First-principles data

We ran PET-MAD, by classical dynamics on orthorhombic Pt3InSn5 in No. 44 (temperature: 1200) and found that its average linear CTE (300–1200 K, MD with a universal MLIP) is 15.8 ×10⁻⁶ K⁻¹.